Simulation summary

## pair of neutral Rb and Cs atoms in vacuum, lowest state found, classical two-body scattering using the repulsive portion of V(R), COM collision energy
scalar-relativistic CCSD(T) results
remark: not checked against measurements
transport cross section at 100 eV: 6.31 Å²
transport cross section at 300 eV: 3.67 Å²
transport cross section at 1000 eV: 1.91 Å²
transport cross section at 3000 eV: 0.999 Å²

## pair of neutral F and S atoms in vacuum, lowest state found, classical two-body scattering using the repulsive portion of V(R), COM collision energy
scalar-relativistic CCSD(T) results
remark: not checked against measurements
transport cross section at 100 eV: 2.05 Å²
transport cross section at 300 eV: 1.23 Å²
transport cross section at 1000 eV: 0.526 Å²
transport cross section at 3000 eV: 0.210 Å²

## pair of neutral Rh and Hf atoms in vacuum, lowest state found, classical two-body scattering using the repulsive portion of V(R), COM collision energy
scalar-relativistic PBE0 results
remark: not checked against measurements
transport cross section at 100 eV: 4.66 Å²
transport cross section at 300 eV: 3.18 Å²
transport cross section at 1000 eV: 1.91 Å²
transport cross section at 3000 eV: 1.08 Å²

## pair of neutral Ar and V atoms in vacuum, lowest state found, classical two-body scattering using the repulsive portion of V(R), COM collision energy
scalar-relativistic ωB97M-V results
remark: not checked against measurements
transport cross section at 100 eV: 3.37 Å²
transport cross section at 300 eV: 1.92 Å²
transport cross section at 1000 eV: 0.943 Å²
transport cross section at 3000 eV: 0.429 Å²

## pair of neutral He and Pt atoms in vacuum, lowest state found, classical two-body scattering using the repulsive portion of V(R), COM collision energy
scalar-relativistic PBE0 results
remark: not checked against measurements
transport cross section at 100 eV: 1.66 Å²
transport cross section at 300 eV: 0.908 Å²
transport cross section at 1000 eV: 0.401 Å²
transport cross section at 3000 eV: 0.161 Å²

## pair of neutral Cr and Te atoms in vacuum, lowest state found, classical two-body scattering using the repulsive portion of V(R), COM collision energy
scalar-relativistic CCSD(T) results
remark: not checked against measurements
transport cross section at 100 eV: 4.65 Å²

## pair of neutral Sb and Hg atoms in vacuum, lowest state found, classical two-body scattering using the repulsive portion of V(R), COM collision energy
scalar-relativistic Hartree-Fock results
remark: not checked against measurements
transport cross section at 100 eV: 5.93 Å²
transport cross section at 300 eV: 3.93 Å²
transport cross section at 1000 eV: 2.27 Å²
transport cross section at 3000 eV: 1.27 Å²

## pair of neutral S and Sc atoms in vacuum, lowest state found, classical two-body scattering using the repulsive portion of V(R), COM collision energy
scalar-relativistic PBE0 results
remark: not checked against measurements
transport cross section at 100 eV: 3.28 Å²
transport cross section at 300 eV: 1.94 Å²
transport cross section at 1000 eV: 0.876 Å²
transport cross section at 3000 eV: 0.384 Å²

## pair of neutral Co and In atoms in vacuum, lowest state found, classical two-body scattering using the repulsive portion of V(R), COM collision energy
scalar-relativistic LDA results
remark: not checked against measurements
transport cross section at 100 eV: 4.27 Å²
transport cross section at 300 eV: 2.69 Å²
transport cross section at 1000 eV: 1.44 Å²
transport cross section at 3000 eV: 0.779 Å²

## pair of neutral Na and Cl atoms in vacuum, lowest state found, classical two-body scattering using the repulsive portion of V(R), COM collision energy
scalar-relativistic Hartree-Fock results
remark: not checked against measurements
transport cross section at 100 eV: 2.64 Å²
transport cross section at 300 eV: 1.40 Å²
transport cross section at 1000 eV: 0.650 Å²
transport cross section at 3000 eV: 0.257 Å²

## pair of neutral Zr and Sn atoms in vacuum, lowest state found, classical two-body scattering using the repulsive portion of V(R), COM collision energy
scalar-relativistic CCSD(T) results
remark: not checked against measurements; less sure, as one determinant describes the pair poorly
transport cross section at 100 eV: 5.39 Å²
transport cross section at 300 eV: 3.34 Å²
transport cross section at 1000 eV: 1.86 Å²
transport cross section at 3000 eV: 0.996 Å²

## an isolated pair of neutral N and I atoms, lowest electronic state found, classical scattering by the repulsive part of the potential, by centre-of-mass energy
scalar-relativistic Hartree-Fock results
remark: not checked against measurements
transport cross section at 100 eV: 3.22 Å²
transport cross section at 300 eV: 1.84 Å²
transport cross section at 1000 eV: 0.874 Å²
transport cross section at 3000 eV: 0.386 Å²